Simulation summary

elemental silicon; GFN1-xTB (tight binding); ν_VRH 0.264; hardness (Vickers, empirical estimate) 7.110 GPa; longitudinal wave velocity of the polycrystalline aggregate 8.319 km/s; transverse sound velocity vt of the polycrystalline aggregate 4.711 km/s; elastic Debye temperature θD 556.8 K [lab value: Poisson's ratio = 0.28 (298 K), Knoop hardness = 1150 kgf/mm², or 11.28 GPa (cubic, 298 K), longitudinal speed of sound = 9.05 km/s, transverse speed of sound = 5.84 km/s, Debye temperature = 647 K (calorimetric, low-temperature limit, T to 0 K)]
ordered Al0.5Ga0.5P in P-4m2, #115; SevenNet-l3i5 (machine-learned potential); bulk elastic modulus 80 GPa
Y2Sc3N5 in R-3m, #166; PET-OMat-S (machine-learned potential); min. optical phonon freq. at Γ (imag. as negative) 105.2 cm^-1
MoAl3 in I4/mmm; LDA; DOS near EF (about ±0.2 eV) 0.770 states/eV per atom; average Fermi velocity 3.075 10⁵ m/s
ordered Hf0.5Zr0.5O2 in Pban, #50; LDA; computed minimum direct band gap 4.267 eV
KBSi2O6 in P212121, -1.5% uniaxial strain along [001]; r²SCAN; electron effective mass m* 0.52 m₀
PbGe7 in P3m1, +3.6% uniaxial strain along [1-100]; PBE; unit-cell parameter a 4.271 Å; lattice parameter c 13.80 Å; theoretical density 5.575 g/cm³; mean nearest-neighbour (NN) spacing 2.541 Å; shortest Pb–X distance (X in the first shell) 2.696 Å; d_max from Pb to its first coordination shell 2.766 Å
BST 50/50 in P4/mmm, #123; r²SCAN; formation energy -3.5 eV atom⁻¹
TaSiC2 in Pm, #6, under uniaxial strain of -2.25% in the [001] direction; rev-vdW-DF2; DOS near EF (about ±0.4 eV) 0.335 states/eV per atom
Ba3BPO7 in P63mc, #186, under uniaxial strain of -0.75% in the [0001] direction; PET-OMAD-S (machine-learned potential); V/N 16 Å³/atom
Ba2LaTaO6 in R-3, #148, +3% isotropic strain within the (0001) plane; PBE; out-of-plane strain normal to (0001) -2.419 %
MoHfCN in P4/mmm, #123; MS2; V/N 11 Å³/atom
Hf2WMo3N6 in P3m1, #156; r²SCAN; DOS near EF (about ±0.4 eV) 0.387 states/eV per atom
Ba2TiSnO6 in Pmm2, +0.8% uniaxial strain along [001]; r²SCAN; electron effective mass m* 0.39 m₀
CoNiGe2 in Pmn21, #31, -2% isotropic strain within the (001) plane; PET-OMAD-S (machine-learned potential); strain energy per atom 6.770 meV per atom; mean in-plane normal stress in the tension-positive convention -4.263 GPa
GeBi2Te4, nanosheet, +1% in-plane biaxial strain; r²SCAN+SOC; strain energy per atom 1.470 meV per atom; mean in-plane 2D stress (positive = tensile) 1.002 N/m